First-principles data

alpha-quartz SiO2 (No. 154), phosphorus–vacancy complex (P_Si–Vac_O), charge 0, spin 1/2, about C1 symmetry, nucleus: O with 2 Si at 1.62 to 1.64 Å, 1.64 Å from the atom with the most spin by DD-PBE0 on HSE06 geometries => ¹⁷O hyperfine coupling (Axx + Ayy + Azz)/3 -41.8 MHz, anisotropic ¹⁷O hyperfine coupling constant b (A∥ = a + 2b) -3.24 MHz, eQV_zz/h at the ¹⁷O nucleus -5.80 MHz, integrated spin magnetization in the atom's Voronoi volume 0.022 electrons
m-HfO2, carbon–fluorine complex (C_O–F_O), charge +2, spin 1/2, on the O site with 3 Hf at a mean 2.08 Å and the O site with 3 Hf at a mean 2.08 Å, about C1 symmetry, nucleus: O with 3 Hf at 2.05 to 2.13 Å, 2.77 Å from the atom with the most spin by r2SCAN on HSE06 geometries (remark: in a test radical the isotropic part was over 25% off the all-electron value) => ¹⁷O hyperfine coupling (Axx + Ayy + Azz)/3 -8.16 MHz, anisotropic ¹⁷O hyperfine coupling constant b (A∥ = a + 2b) -3.75 MHz